formula, case, theory, remark, energy with respect to the mean of the two adjacent charge states (positive means this state is never stable) [eV]
low-density a-InGaZnO4 (ρ = 5.24 g/cm³), "O vacancy (charge +1; the missing O was bonded to 1 In, 1 Ga and 1 Zn; nearest metals In at 1.8 Å, Zn at 2.1 Å, Ga at 2.8 Å, In at 3.0 Å and Ga at 3.3 Å)", HSE06 hybrid DFT, not checked against measurements; a learned potential made the glass, 0.21